First-principles data

amorphous TiO$_{2}$ surface with an OH density of 4.1 nm⁻², bis(cyclopentadienyl)ruthenium adsorbed, 1.46 nm² cell / r²SCAN+rVV10 (remark: not checked against measurements; one patch of a glass that a learned potential made) / molecular adsorption energy (negative if bound) -1.06 eV
complex between the products CH$_{3}$CHOH and Si(OH)(OSiH$_{3}$)$_{3}$ of the gas-phase reaction of CH$_{3}$CH$_{2}$OH with Si(O)(OSiH$_{3}$)$_{3}$, doublet; second reactant: a molecular model of a non-bridging oxygen, which is an Si-O radical; surface modeled: silica / ωB97M-V//ωB97X-D3(BJ) (remark: not checked against measurements) / enthalpy at 298 K relative to the separated reactants -148.4 kJ/mol
hydroxylated ($\bar{1}$11) surface of monoclinic ZrO$_{2}$, with 4.5 bridging OH groups per nm², reaction [C4H10O3P]H* + Hf(NMe2)4 → [C4H10O3P]Hf(NMe2)3* + HNMe2 (Hf(NMe2)4 = tetrakis(dimethylamido)hafnium) at a full inhibitor layer of butylphosphonic acid (bound by BuPO3H2 + OH* → PC4H10O3* + H2O; 4.5 per nm²), less one molecule per cell,, 1.33 nm² cell, gas at 10 Pa / transition-state theory on optB88-vdW//r²SCAN+rVV10 (remark: not checked against measurements; a chelated product may be lower; from a constrained structure, not a true saddle; the reference layer relaxed to a lower form; the top may be a constrained point on the way into the layer; with estimated vibrations) / log10 of the reverse rate constant in s⁻¹ (250 °C) 2.4
a free-standing (011) film of 8 cation layers cut from polar orthorhombic (Pca21) HfO2, polar axis c, 1×2 cell, with 1 × (O²⁻ added on the positive face and O²⁻ taken off on the negative face) per 74 Å² cell / one-shot HSE06 on r²SCAN+rVV10 orbitals and geometries (remark: not checked against measurements) / surface energy (mean of both faces) 1.59 J/m2 / energy relative to the bulk monoclinic (P21/c) phase 533.7 meV per cation / energy of the crystal that it was cut from relative to the bulk monoclinic (P21/c) phase 71.9 meV per cation
OH-terminated α-cristobalite SiO$_{2}$(101), 4.9 single SiOH/nm², reaction O-Zr(NMe2)3* + NH3 → O-Zr(NH2)(NMe2)2* + HNMe2 (co-reactant's ligand exchange; following O-H* + Zr(NMe2)4 → O-Zr(NMe2)3* + HNMe2; the grafted Zr is bonded to one O and one OH of the surface), 1.63 nm² cell / ωB97M-V//r²SCAN+rVV10 with a CCSD(T) cluster correction (remark: not checked against measurements; other bonds change too) / reaction energy (from the separated reactants to the separated products) -0.96 eV / reaction energy (from the separated reactants to the adsorbed products, before desorption) -2.01 eV / desorption energy of the gaseous product 1.05 eV
4-atom Cu cluster on bare hexagonal La2O3(0001), unreacted with the surface / HSE06+D3(BJ)//r²SCAN+rVV10 (remark: the same calculation in r2SCAN+rVV10 missed its lab check) / energy of the heaped or upright form less the flat-lying form 0.25 eV
the reaction Al(CH3CH(CH2)CH3)2(Cp)* → Al(CH3CH(CH2)CH3)(Cp)* + CH3CH(CH2)CH3* on Al/Sc-terminated Al3Sc(111) / harmonic transition-state theory on optB88-vdW//rev-vdW-DF2 (remark: the same calculation in rev-vdW-DF2 missed its lab check on barriers) / log10 of the forward rate constant in s⁻¹ (200 °C) 6.9 / log10 of the forward rate constant in s⁻¹ (300 °C) 7.9 / log10 of the forward rate constant in s⁻¹ (400 °C) 8.6 / log10 of the backward rate constant in s⁻¹ (300 °C, per site at unit coverages) 6.4 / log10 of the reaction probability per collision from the gas (300 °C) 0.0
NiAl (Pm-3m), Mn migration by the vacancy mechanism, on Ni's site, paired with a vacancy of Ni / optB86b-vdW on r²SCAN geometries / magnetic moment of Mn (at the transition state) 1.86 μB
ferroelectric LiNbO$_{3}$ (No. 161), Si on the O site (Si$_{\mathrm{O}}$), with the pure elements as reservoirs / DFT-HSE06 (remark: not checked against measurements) / formation energy with Fermi level at valence band top (charge +4) -9.43 eV / formation energy with Fermi level at valence band top (charge +2) -0.82 eV / formation energy with Fermi level at valence band top (charge +1) 3.52 eV / formation energy with Fermi level at valence band top (charge -1) 12.96 eV / formation energy with Fermi level at valence band top (charge -2) 17.95 eV
antipolar orthorhombic (Pbca) Hf0.5Zr0.5O2 with Y on 6.25% of the cation sites and compensating vacancies on 1.56% of the O sites, clamped to the polar phase's (111) plane at +3% biaxial strain, in its own lowest orientation, one quasi-random Hf15Zr15Y2O63 cell / r²SCAN+rVV10 / volume per cation site 34.80 Å³ / mean in-plane stress (positive if tensile) 9.7 GPa
the reaction H2* → 2 H* on Mo(110) precovered with 2.3 (Cp) per nm², 1.75 nm² cell / RPBE//rev-vdW-DF2 (remark: an adsorbed state may be short-lived) / activation barrier from the adsorbed reactant 0.03 eV
elementary step SiCl$_{3}$* + * → SiCl$_{2}$* + Cl* on Ru(0001) / RPBE//rev-vdW-DF2 (remark: not checked against measurements) / reaction energy (each species adsorbed separately) -0.76 eV